Computed values

compound	symmetry	case	theory	result
Nb₂PdSe₆	C2/m	-	r²SCAN+rVV10	D_calc 6.36 g/cm3; E_compound − E_competing phases -4 meV/atom; crystal binding energy relative to isolated atoms 4.61 eV atom⁻¹; N(E_F) 0.17 per eV per atom
Ag₁₅Hg₂Al₁₅O₃₂	R3̄m	-	DFT-HSE06	formation energy -1.87 eV atom⁻¹
Cd(OH)Cl	P-3m1	(0001) surface	r²SCAN+rVV10	ionization potential (semilocal DFT) 8.24 eV; electron affinity E_ea calculated with a semilocal XC functional 5.68 eV
NaTa₄Ni₂₀Cu₄Te₄	P4/mmm	-	r²SCAN+rVV10	magnetization M 0.00 Bohr magnetons per atom
ZnBe₃Se₄	I4̄2m	-	DD-r²SCANH with spin-orbit coupling	minimum direct energy gap less the fundamental gap with the dielectric-dependent hybrid DD-r²SCANH 0.00 eV
LiSrBiMoO6	P21	-	DFT-r2SCAN	formation energy -2.24 eV atom⁻¹
Sr₃N₂H₄	C2/m	-	DFT-r2SCAN	E_compound − E_competing phases 41 meV/atom
Ir₂GeSi	P2₁/c	-	DFT-r2SCAN	magnetization M 0.00 Bohr magnetons per atom
BaAg₂O₄	I4₁/a	-	DFT-r2SCAN	formation energy -1.07 eV atom⁻¹
Ni₃ZnGaAl	P3m1	-	DFT-r2SCAN	magnetization M 0.00 Bohr magnetons per atom
La₇Cu₆RhO₂₁	R3̄	-	DFT-r2SCAN	formation energy -2.28 eV atom⁻¹
WMoTe₄	P6̄m2	neutral missing Mo atom, Mo-rich conditions	r²SCAN+rVV10	formation energy E_f 3.85 eV
Rb₂TlPt₃Ir₃B₇N₇Te₁₂	P3	-	DFT-r2SCAN	optical dielectric constant calculated with r2SCAN 11.54
Ta7WSi16	P3121	-	DFT-PBEsol	formation energy -0.56 eV atom⁻¹
K₂Zr₃Pd₉P₇	P6̄	-	DFT-r2SCAN	magnetization M 0.00 Bohr magnetons per atom
CuCrTi₂S₆	Cm	-	DFT-r2SCAN	B_0 54 GPa